First-principles data

With r²SCAN, we obtain for hexagonal Be3ZnRbF9 (P-6c2) (calculated at 300 K) a frequency below which heat is carried (50%) of 49 cm-1.
With r²SCAN with HSE06 band edges, we obtain for the point defect Pb_{Zr} in tetragonal lead zirconate titanate 50/50 (Pb2ZrTiO6) (P4mm) (at the defect's most favorable μ limit) a formation energy with Fermi level in mid gap of 0.80 eV.
With HSE, we obtain for orthorhombic Cu3GeO4 (Pmn2_1) a calculated least direct gap of 0.67 eV.
Calculations on the 197Au nuclear gamma resonance (NGR) spectrum of monoclinic Au2Pt3Pd4 (C2/m) with r²SCAN yield a quadrupole splitting (Au) of -0.27 mm/s, a field gradient Vzz (Au) of -2.25 ×10²¹ V/m² and a field gradient's asymmetry (Au) of 0.85.